Simulation summary

Compound	Symmetry	System	Functional	Remark	Result
rhombohedral PtNi6	R-3	-	r2SCAN meta-GGA	-	enthalpy of formation -0.04 eV atom⁻¹
hexagonal CrIr (11-20)	P-6m2	12.0 Å thin film	r2SCAN meta-GGA	-	theoretical bandgap 0.00 eV
Ti4Ta3NbC8	P-1	neutral Ti vacancy (site 2 of 2), 32-atom cell	r2SCAN meta-GGA	-	electronic density of states near the Fermi level (within about 0.4 eV) 0.234 states/eV per atom
hexagonal Re3CdGe2	P6/mmm	-	HISS	-	volume per atom 17.6 Å^3/atom
Mg4Rh2AuCu	R-3m	neutral Rh-on-Cu antisite, 32-atom cell	HSEsol	-	electronic density of states near the Fermi level (within about 0.4 eV) 0.258 states/eV per atom
monoclinic Li4Ca2MgSi2N6	C2/m	silicon-site bismuth (Bi_Si), 1/4 substitution	SCAN	-	total magnetic moment per cell 1 Bohr magnetons; largest atomic spin magnetic moment 0.245 Bohr magnetons
triclinic Ta3Nb3AsP5	P1	tantalum-site hafnium (Hf_Ta) (next to 4 As and 2 P), 1/12 substitution	DFT (PBEsol)	-	substitution energy -0.35 eV
rhombohedral YSc5InN7	R3m	-	r2SCAN meta-GGA	-	cell parameter a 3.246 Å; c-axis length 55.27 Å
triclinic Hg6SSe2Te3	P1	neutral tellurium monovacancy (V_Te) (site 1 of 3), 36-atom cell, chemical potentials of the pure elements	r2SCAN meta-GGA	doubtful: it includes the strain energy of another functional's geometry	formation energy 1.19 eV
orthorhombic Pt2Al	Pnma	aluminum-site cadmium (Cd_Al), 1/8 substitution	r2SCAN meta-GGA	-	substitution energy 2.24 eV
monoclinic V2Sn3Te10	C2/m	-	DFT-LDA	doubtful: the smearing may have much effect on the result	spin polarization near the Fermi level 5.41 %; largest atomic spin magnetic moment 0.245 Bohr magnetons
monoclinic CeY3S6	P21/m	-	DFT (PBEsol)	doubtful: differences from other cells or methods may come from unequal k-meshes, smearings or other settings	spin polarization near the Fermi level 75.51 %
MgCdZnTe3	Cm	(010) surface, 4.5 Å film	r2SCAN meta-GGA	-	ionization energy 5.82 eV
rhombohedral FeCo4Ni3	R3m	-	MACE-MPA-0 (machine-learned potential)	-	enthalpy of formation 0.03 eV atom⁻¹
EuIrAl4Si2	P4/mmm	Zr substituting for Eu, 1 in 4	DFT (PBEsol)	-	electronic density of states near the Fermi level (within about 0.4 eV) 0.491 states/eV per atom; spin polarization near the Fermi level 42.20 %; total magnetic moment per cell 20.6 Bohr magnetons; largest atomic spin magnetic moment 6.758 Bohr magnetons
rhombohedral CuGaSi2O6	R3	neutral gallium-on-copper antisite defect (Ga_Cu), 40-atom cell, chemical potentials of the pure elements	DFT (PBEsol)	-	formation energy 1.41 eV